DFT results

quartz (silicon(IV) oxide) in P3_221, Li_i-C_O associate, net spin moment: 1 μB for charge +2, 2 μB for charge +1, metastable defect configuration for charge +1 by HSE06 (remark: one charge is never the lowest (negative U); the pair isn't bound at some charges) → transition level above valence band (+2/+1) 3.83 eV, transition level below conduction band (+2/+1) 3.99 eV